Simulation summary

crystal & symmetry & system & theory & result \\
\hline
nickel molybdenum oxide Ni4MoO5 & I4/m & - & r2SCAN+U & shear modulus 81 GPa; Young's modulus 214 GPa \\
Ti4GeN2 & Cmcm & - & r²SCAN & shear modulus 115 GPa; Young's modulus 289 GPa \\
strontium tungsten oxide SrW2O6 & C2/m & - & r2SCAN+U & free path beyond which half of the heat is carried at 300 K by the Boltzmann equation in r2SCAN+U 22.3 nm; share of the heat-carrying phonons' scattering that is by four-phonon collisions at 300 K by the Boltzmann equation in r2SCAN+U 6.0 % \\
Y-Re-Ru compound Y2Re3Ru & P6_3/mmc & (10-11) face & r²SCAN & work function 3.12 eV \\
CmO2 & Fm-3m & - & r²SCAN & volume 13.3 Å³ per atom \\
ScSb & F-43m & - & r2SCAN+rVV10 & magnetic moment 0.00 μB per atom \\
thallium tin bromide TlSn2Br5 & I4/mcm & (100) face & r2SCAN+rVV10 & surface energy 0.26 J/m² \\
Fe4As2O9 & Pbam & - & r2SCAN+U & volume 12.9 Å³ per atom \\
Ca4Al5O14As & Cm & - & r²SCAN & volume 12.8 Å³ per atom \\
chalcopyrite-type FeCuSe2 & - & - & r²SCAN & formation energy -0.36 eV per atom \\
CuPd3O4 & Pmna & - & r2SCAN+rVV10 & formation energy -0.69 eV per atom \\
ScSbS3 & Pnma & - & r2SCANh & electronic permittivity 7.04; lowest optical vibration at Γ 35 cm⁻¹; highest vibration at Γ, with the longitudinal shift 379 cm⁻¹ \\
LaMg2Pd & Cmcm & - & r²SCAN & bulk modulus 56 GPa \\
calcium yttrium nitride Ca2YN2 & R-3m & - & r2SCAN+rVV10 & contrast of the reflectance between polarisations at 1064 nm 1 points \\
Ga2ZnGeAs4 & I-42m & start: r²SCAN, carriers: electrons & G0W0@r2SCAN, with spin-orbit coupling where it matters, averaged at 300 K, over all directions & mean electron mass by G0W0 0.09 mₑ \\
Zr-Ni-Al compound ZrNiAl2 & Cmcm & (131) face, no spin & r2SCAN+rVV10 & surface energy 2.23 J/m² \\
NaAsP2S6 & P21 & - & r²SCAN & density 2.48 g/cm³; cohesive energy 3.31 eV/atom \\
Cs4Te3S3 & P2_1/m & (10-1) face & r2SCAN+rVV10 & surface energy 0.26 J/m² \\
Na4CdP2 & P21/m & - & HSE & calculated band gap 0.84 eV \\
BiSb3SiTe3 & P-31m & no spin & r2SCAN+rVV10 & volume 34.0 Å³ per atom \\
vanadium nickel boride VNiB3 & Cmcm & - & r²SCAN & density 6.02 g/cm³; energy above competing phases -3 meV/atom; cohesive energy 6.15 eV/atom; states at Fermi level 0.37 per eV per atom \\
Zr-Au-In compound ZrAuIn & F-43m & - & HSEsol & volume 21.9 Å³ per atom \\
InGaTeSe & R3m & - & r²SCAN & formation energy -0.56 eV per atom \\
Be6SiO8 & P-42m & temperature: 300, mass of: Si, mass: 72.6 & Boltzmann equation in r2SCAN, with Si's mass set to 72.6 & mean lattice thermal conductivity at 300 K by the Boltzmann equation in r2SCAN, with one element's mass changed 78.89 W/(m K); lattice thermal conductivity in its best direction at 300 K by the Boltzmann equation in r2SCAN, with one element's mass changed 81.99 W/(m K); lattice thermal conductivity in its worst direction at 300 K by the Boltzmann equation in r2SCAN, with one element's mass changed 72.69 W/(m K); ratio of the best direction's lattice thermal conductivity to the worst's at 300 K by the Boltzmann equation in r2SCAN, with one element's mass changed 1.13; mean lattice thermal conductivity with one isotope of each element at 300 K by the Boltzmann equation in r2SCAN, with one element's mass changed 81.02 W/(m K); mean width of the phonons, as a share of their frequency, at 300 K by the Boltzmann equation in r2SCAN, with one element's mass changed 0.27 % \\